crystal & symmetry & functional & remark & enthalpy of mixing ΔH$_{mix}$ from the Pmm2 end members YScIn$_2$N$_4$ and YScAl$_2$N$_4$ [meV atom⁻¹] \\
\hline
YScAlInN$_4$ & Pmm2, No. 25 & DFT (PBE) & doubtful: it includes the strain energy of another functional's geometry & 21.30 \\